Simulation summary

gold (space group Fm-3m, no. 225), platinum on a gold site at a coherent twin boundary (CTB) on (111); r2SCAN (VASP) (remark: this method missed its lab check); change in the fault energy per 1% of sites (estimated for a dilute random solution): 1.3 mJ/m²
Ag (space group Fm-3m), Sc on Ag's site at the coherent twin boundary on (111); r2SCAN (VASP) (remark: this method missed its lab check; no larger than its uncertainty); change in the fault energy per 1% of sites (estimated for a dilute random solution): -0.1 mJ/m²